GGA-PBEsol gives BePbSn2Te4 (P2/m, #10) a minimum optical phonon frequency ω_min at the Γ point (imaginary modes negative) of -197.7 cm⁻¹.
HSE06+D3(BJ) gives MgAl2Se4 (R-3m, #166) (with the lattice vectors of MgAl2S4) a theoretical electronic band gap of 2.11 eV.
PET-OMat-S (machine-learned potential) predicts that VFeSb (P63/mmc, #194) (remark: without LO-TO splitting) has a highest Γ-point phonon frequency of 246 cm⁻¹.
GGA-PBEsol predicts that NaLuO2 (P63/mmc, #194) (under 4 GPa) has a minimum optical phonon frequency ω_min at the Γ point (imaginary modes negative) of 38.75 cm⁻¹, an average high-frequency dielectric constant of 3.756, a long-wavelength index of refraction (isotropic average) of 1.938 and an extraordinary minus ordinary refractive index of -0.264.
r²SCAN predicts that BaLu2Se3 (P-3m1, #164) has a theoretical electronic band gap of 0.00 eV.
optPBE-vdW gives chloromagnesite (anhydrous magnesium chloride) (shear strain of +5.4% between the [1-100] and [11-20] directions) a minimum optical phonon frequency ω_min at the Γ point (imaginary modes negative) of 147.2 cm⁻¹.
LDA gives Si3GeSn2 (I-4m2, #119) a θD^el of 358.7 K.
AM05 gives Cs2BaPtO4 (I-4m2, #119) an average volume per atom of 20.3 Å³/atom.
GGA-PBEsol gives Ru5Cu (P-6m2) an average volume per atom of 13.1 Å³/atom.
LDA predicts that Ba2AlAsO6 (Fm-3m, #225) has an average volume per atom of 11.6 Å³/atom.
r2SCAN+SOC gives BaGa2Sn3 (P6/mmm, #191) an average volume per atom of 28.2 Å³/atom.
SevenNet-0+D3(BJ) (machine-learned potential) gives Ca2Mg2SeS3 (Amm2, #38) (remark: doubtful: the cell and its end members may not have kept one structure) a mixing energy relative to CaMgS2 and CaMgSe2 in the Cmcm structure of 4.763 meV atom⁻¹.